DFT results

DFT-PBE run on B3Al5N8 (Pm, No. 6) (remark: doubtful: it includes the strain energy of another functional's geometry) finished: energy of formation = -1.04 eV/atom